- IrCa3NaO6 in No. 167, gap: own, wavelength: 317, period: 100, width: 30, height: 150: r²SCAN with the gap of VASP's r²SCAN, with independent particles film refractive index at 317 nm 1.97, thin-film extinction coefficient (k) at λ = 317 nm 0.17